DFT results

MACE-MPA-0 (machine-learned potential) run on CdZnSiGeO6 (R3) finished: C44 = 23.77 GPa, Poisson's ratio from the Hill-averaged bulk and shear moduli = 0.289, polycrystalline longitudinal sound velocity = 5.522 km s⁻¹, aggregate shear-wave velocity V_S = 3.007 km s⁻¹, Debye temperature (elastic) = 444.1 K
PBE run on rock-salt TiN (Fm-3m) finished: C44 = 165.9 GPa, Poisson's ratio from the Hill-averaged bulk and shear moduli = 0.222, polycrystalline longitudinal sound velocity = 9.944 km s⁻¹, aggregate shear-wave velocity V_S = 5.943 km s⁻¹, Debye temperature (elastic) = 921.6 K [measured: C44 = 163 GPa (cubic), Poisson's ratio = 0.25, longitudinal speed of sound = 9.4 km/s (Brillouin scattering), transverse speed of sound = 5.72 km/s (Brillouin scattering), Debye temperature = 636 K (B1, calorimetric, computed per mole of metal atoms only, low-temperature specific heat)]
PET-OMat-S (machine-learned potential) run on C2FeNiO6 (R-3, No. 148) (remark: not the ground state) finished: C44 = 42.94 GPa, Poisson's ratio from the Hill-averaged bulk and shear moduli = 0.291, polycrystalline longitudinal sound velocity = 6.860 km s⁻¹, aggregate shear-wave velocity V_S = 3.723 km s⁻¹, Debye temperature (elastic) = 578.8 K
MACE-MPA-0 (machine-learned potential) run on C2N3Zr5 (R-3m, No. 166) finished: C44 = 180.7 GPa, Poisson's ratio from the Hill-averaged bulk and shear moduli = 0.233, polycrystalline longitudinal sound velocity = 8.344 km s⁻¹, aggregate shear-wave velocity V_S = 4.923 km s⁻¹, Debye temperature (elastic) = 699.2 K
PET-MAD-S 1.6+D3(BJ) (machine-learned potential) run on Ga3InTe4 (P3m1, No. 156) finished: C44 = 10.44 GPa, Poisson's ratio from the Hill-averaged bulk and shear moduli = 0.246
PET-OMAD-S (machine-learned potential) run on InSb6Sc2Y3 (P3m1, No. 156) finished: C44 = 37.57 GPa, Poisson's ratio from the Hill-averaged bulk and shear moduli = 0.312, polycrystalline longitudinal sound velocity = 3.992 km s⁻¹, aggregate shear-wave velocity V_S = 2.087 km s⁻¹, Debye temperature (elastic) = 231.2 K
MACE-MPA-0 (machine-learned potential) run on CuNiPt (P3m1, No. 156) finished: C44 = 59.45 GPa, Poisson's ratio from the Hill-averaged bulk and shear moduli = 0.329, polycrystalline longitudinal sound velocity = 4.601 km s⁻¹, aggregate shear-wave velocity V_S = 2.325 km s⁻¹, Debye temperature (elastic) = 329.1 K
PBEsol run on AuLi3 (Fm-3m, No. 225) finished: C44 = 28.86 GPa, Poisson's ratio from the Hill-averaged bulk and shear moduli = 0.367
MACE-MPA-0 (machine-learned potential) run on CoPdRu2Si8 (R3m, No. 160) finished: C44 = 29.28 GPa
PET-OMat-S (machine-learned potential) run on MoSe2Ti (P-3m1, No. 164) finished: C44 = 129.9 GPa, Poisson's ratio from the Hill-averaged bulk and shear moduli = 0.279, polycrystalline longitudinal sound velocity = 5.480 km s⁻¹, aggregate shear-wave velocity V_S = 3.035 km s⁻¹, Debye temperature (elastic) = 392.1 K
SevenNet-l3i5 (machine-learned potential) run on In3P2As (P3m1) finished: C44 = 26.61 GPa, Poisson's ratio from the Hill-averaged bulk and shear moduli = 0.275, empirical-model Hv = 4.408 GPa, polycrystalline longitudinal sound velocity = 4.401 km s⁻¹, aggregate shear-wave velocity V_S = 2.453 km s⁻¹, Debye temperature (elastic) = 269.5 K
LDA run on rock-salt SnSb (Fm-3m) finished: C44 = 17.82 GPa